Calculations on the CsAg7Bi8F32 (112) surface (space group #139) with r²SCAN (remark: perhaps lowered by a distortion) yield an E_surf of 0.32 J m⁻². With r²SCAN, we obtain for the LiSiB (110) surface (space group #216) an E_surf of 1.75 J m⁻². With r2SCAN+rVV10, we obtain for the Ac2Th2O7 (111) surface (space group #227) (remark: may be polar) an E_surf of 1.30 J m⁻². With GGA-PBEsol, we obtain for the BeHfN2 (01-12) surface (space group #156) an E_surf of 1.45 J m⁻². With r²SCAN, we obtain for the (210) surface of Li2WO4 (space group Fd-3m) (remark: perhaps lowered by a distortion) an E_surf of 0.59 J m⁻². Calculations on the Sc3WRe5 (10-17) surface (space group #166) with r²SCAN yield an E_surf of 2.89 J m⁻². With GGA-PBEsol, we obtain for the AlB2-type TiB2 (10-12) surface (space group #191) an E_surf of 4.09 J m⁻². Calculations on the Pd3AuN (110) surface (space group #221) with r²SCAN yield an E_surf of 1.46 J m⁻². With r2SCAN+rVV10, we obtain for the K2AgSbS3 (210) surface (space group #198) (remark: perhaps lowered by a distortion) an E_surf of 0.41 J m⁻². Calculations on the Mg4As2Se (311) surface (space group #227) with r²SCAN (remark: may be polar) yield an E_surf of 0.75 J m⁻². Calculations on the PbCdO3·H2O (013) surface (space group #38) with r²SCAN yield an E_surf of 0.61 J m⁻². Calculations on the (310) surface of Ca3CdS4 (space group Pm-3m) with r2SCAN+rVV10 yield an E_surf of 0.79 J m⁻². With r²SCAN, we obtain for the V3Ni9Cu2 (010) surface (space group #65) an E_surf of 2.19 J m⁻². Calculations on the BaSr11Fe8O24 (110) surface (space group #8) with r2SCAN+U yield an E_surf of 0.89 J m⁻². With r²SCAN, we obtain for the Ac4O5Te (01-12) surface (space group #164) an E_surf of 0.53 J m⁻². With r²SCAN, we obtain for the Nb5WOs2 (101) surface (space group #115) an E_surf of 3.14 J m⁻².